According to PET-MAD-S 1.6+D3(BJ) (machine-learned potential), a neutral vacant Mg site in Mg1 O2 Sn1 (space group Aem2, no. 39) (32-atom cell, from the pure elements) has a formation enthalpy of 4.60 eV.